Task: estimate the r2SCAN meta-GGA result for a neutral Ni vacancy in TaCo2Ni (P4/mmm) (32-atom cell).
Answer: mean outward relaxation of the nearest neighbours around the defect -0.018 Å and displacement d_max of the most displaced host atom 0.076 Å

Task: estimate the r2SCAN meta-GGA result for a neutral Nb vacancy (next to 6 N) in Nb2CN (P-6m2) (32-atom cell).
Answer: mean outward relaxation of the nearest neighbours around the defect 0.087 Å and displacement d_max of the most displaced host atom 0.096 Å

Q: What does DFT (PBEsol) give for a neutral Ag-on-Co antisite (site 1 of 3) in Nb2Co3Ag (Ama2) (36-atom cell)?
A: The mean outward relaxation of the nearest neighbours around the defect is 0.088 Å and the displacement d_max of the most displaced host atom is 0.189 Å.

Q: What does r2SCAN meta-GGA give for a neutral Al-site vacancy (site 3 of 3) in SrGa2Al6 (P4/mmm) (36-atom cell)?
A: The mean outward relaxation of the nearest neighbours around the defect is -0.061 Å and the displacement d_max of the most displaced host atom is 0.178 Å.

Q: What does r2SCAN meta-GGA give for a neutral Ti-site vacancy (site 1 of 4) in Ti4TaRu3Cu2 (Cm) (30-atom cell)?
A: The mean outward relaxation of the nearest neighbours around the defect is -0.084 Å and the displacement d_max of the most displaced host atom is 0.339 Å.

Q: What does r2SCAN meta-GGA give for a neutral Sb vacancy in Sn3Sb2As (I4/mmm) (30-atom cell)?
A: The mean outward relaxation of the nearest neighbours around the defect is 0.032 Å and the displacement d_max of the most displaced host atom is 0.188 Å.

Q: What does r2SCAN meta-GGA give for neutral In on the La site (next to 2 In and 10 La) in La7In (Fm-3m) (32-atom cell)?
A: The mean outward relaxation of the nearest neighbours around the defect is -0.126 Å and the displacement d_max of the most displaced host atom is 0.190 Å.

Task: estimate the r2SCAN meta-GGA result for a neutral Ta-on-W antisite (14-fold site) in Ta2W3Mo2 (C2/m) (28-atom cell).
Answer: mean outward relaxation of the nearest neighbours around the defect 0.010 Å and displacement d_max of the most displaced host atom 0.032 Å

Task: estimate the r2SCAN meta-GGA result for a neutral Pb-on-Ta antisite in K3Ta2PbO9 (P-3m1) (30-atom cell).
Answer: mean outward relaxation of the nearest neighbours around the defect 0.118 Å and displacement d_max of the most displaced host atom 0.130 Å

Q: What does r2SCAN meta-GGA give for neutral Sb on the In site in InSb2O4Br (P4/mmm) (32-atom cell)?
A: The mean outward relaxation of the nearest neighbours around the defect is 0.086 Å and the displacement d_max of the most displaced host atom is 0.086 Å.

Task: estimate the r2SCAN meta-GGA result for a neutral Sb-on-P antisite (site 2 of 2) in Ga7P2As2Sb3 (Cm) (28-atom cell).
Answer: mean outward relaxation of the nearest neighbours around the defect 0.193 Å and displacement d_max of the most displaced host atom 0.271 Å

Task: estimate the r2SCAN meta-GGA result for a neutral Hg-site vacancy (site 3 of 3) in Hg3Zn5S7Se (P3m1) (48-atom cell).
Answer: mean outward relaxation of the nearest neighbours around the defect -0.278 Å and displacement d_max of the most displaced host atom 0.305 Å

Q: What does r2SCAN meta-GGA give for neutral Zr on the Ti site (site 2 of 2) in Hf3Zr3Ti2N8 (Cm) (48-atom cell)?
A: The mean outward relaxation of the nearest neighbours around the defect is 0.050 Å and the displacement d_max of the most displaced host atom is 0.052 Å.

Q: What does r2SCAN meta-GGA give for a neutral Pd-site vacancy (next to 12 Pd) in FePd7 (Fm-3m) (32-atom cell)?
A: The mean outward relaxation of the nearest neighbours around the defect is -0.044 Å and the displacement d_max of the most displaced host atom is 0.044 Å.

Q: What does r2SCAN meta-GGA give for a neutral Ga-site vacancy (9-fold site) in SrPtGa6 (P4/mmm) (32-atom cell)?
A: The mean outward relaxation of the nearest neighbours around the defect is -0.057 Å and the displacement d_max of the most displaced host atom is 0.241 Å.

Q: What does r2SCAN meta-GGA give for neutral Ge on the Pd site in Zr2PdGe2 (P4/mbm) (30-atom cell)?
A: The mean outward relaxation of the nearest neighbours around the defect is 0.107 Å and the displacement d_max of the most displaced host atom is 0.110 Å.

Task: estimate the r2SCAN meta-GGA result for a neutral Al-on-Au antisite in HfAuAl (P-6m2) (36-atom cell).
Answer: mean outward relaxation of the nearest neighbours around the defect 0.029 Å and displacement d_max of the most displaced host atom 0.172 Å

Task: estimate the r2SCAN meta-GGA result for a neutral Au-site vacancy (next to 2 Ag and 6 In) in Au2AgIn2 (Pmmn) (30-atom cell).
Answer: mean outward relaxation of the nearest neighbours around the defect -0.163 Å and displacement d_max of the most displaced host atom 0.215 Å

Q: What does r2SCAN meta-GGA give for a neutral Mo-site vacancy (site 4 of 4) in Nb3Mo13 (Pm-3m) (32-atom cell)?
A: The mean outward relaxation of the nearest neighbours around the defect is -0.034 Å and the displacement d_max of the most displaced host atom is 0.085 Å.

Task: estimate the r2SCAN meta-GGA result for neutral Ni on the As site (next to 3 Co and 6 Ni) in CoNiAs (P-62m) (27-atom cell) (remark: doubtful).
Answer: mean outward relaxation of the nearest neighbours around the defect 0.005 Å and displacement d_max of the most displaced host atom 0.069 Å

Task: estimate the r2SCAN meta-GGA result for a neutral Ba-site vacancy (site 1 of 2) in Ba3In2WO9 (P-3m1) (45-atom cell).
Answer: mean outward relaxation of the nearest neighbours around the defect 0.129 Å and displacement d_max of the most displaced host atom 0.193 Å

Q: What does r2SCAN+D3(BJ) give for neutral Ti on the Te site in titanium(II) telluride (P4/nmm) (32-atom cell)?
A: The mean outward relaxation of the nearest neighbours around the defect is -0.013 Å and the displacement d_max of the most displaced host atom is 0.157 Å.

Task: estimate the r2SCAN meta-GGA result for neutral Zn on the Se site (site 2 of 3) in Zn2SSe (P1) (36-atom cell).
Answer: mean outward relaxation of the nearest neighbours around the defect 0.029 Å and displacement d_max of the most displaced host atom 0.128 Å

Q: What does r2SCAN meta-GGA give for a neutral O-site vacancy in BaIr2O6 (P-31m) (27-atom cell)?
A: The mean outward relaxation of the nearest neighbours around the defect is -0.039 Å and the displacement d_max of the most displaced host atom is 0.233 Å.

Task: estimate the r2SCAN meta-GGA result for neutral Al on the Ga site in CuGa4AlO8 (F-43m) (28-atom cell).
Answer: mean outward relaxation of the nearest neighbours around the defect -0.060 Å and displacement d_max of the most displaced host atom 0.072 Å

Q: What does r2SCAN meta-GGA give for a neutral N-site vacancy (next to 3 Ge) in ZrGe5N8 (I-4) (28-atom cell)?
A: The mean outward relaxation of the nearest neighbours around the defect is -0.026 Å and the displacement d_max of the most displaced host atom is 0.163 Å.

Task: estimate the r2SCAN meta-GGA result for a neutral Sr vacancy (9-fold site) in Sr5Ge2Sb (Fmmm) (32-atom cell).
Answer: mean outward relaxation of the nearest neighbours around the defect -0.082 Å and displacement d_max of the most displaced host atom 0.589 Å

Task: estimate the r2SCAN meta-GGA result for a neutral Zr-site vacancy (site 2 of 2) in ScHfZr6 (P-6m2) (24-atom cell).
Answer: mean outward relaxation of the nearest neighbours around the defect 0.003 Å and displacement d_max of the most displaced host atom 0.080 Å

Task: estimate the r2SCAN meta-GGA result for a neutral Zn-site vacancy in Ti6ZnSn (Pm-3) (32-atom cell).
Answer: mean outward relaxation of the nearest neighbours around the defect 0.015 Å and displacement d_max of the most displaced host atom 0.019 Å

Q: What does r2SCAN meta-GGA give for neutral In on the Sc site in ScIrCoIn (F-43m) (32-atom cell)?
A: The mean outward relaxation of the nearest neighbours around the defect is -0.018 Å and the displacement d_max of the most displaced host atom is 0.025 Å.

Q: What does r2SCAN meta-GGA give for a neutral Pb vacancy (site 1 of 3) in Pb3SnSSe3 (Pmm2) (32-atom cell)?
A: The mean outward relaxation of the nearest neighbours around the defect is 0.107 Å and the displacement d_max of the most displaced host atom is 0.347 Å.

Q: What does r2SCAN meta-GGA give for a neutral O-site vacancy (site 1 of 2) in CsCo3O6 (C2/m) (30-atom cell)?
A: The mean outward relaxation of the nearest neighbours around the defect is 0.017 Å and the displacement d_max of the most displaced host atom is 0.078 Å.